SevenNet-l3i5 (machine-learned potential) gives a neutral O vacancy (next to 3 Al) in sillimanite (Al2SiO5) (No. 62) (32-atom cell, from the pure elements) a defect formation energy of 7.32 eV. LDA predicts that a neutral Mn vacancy in MnBi2Te4 (R-3m) (under +3% of biaxial strain in the (0001) plane, 28-atom cell) has a cell spin magnetic moment of 13.07 μB and a maximum local spin moment of 4.433 μB.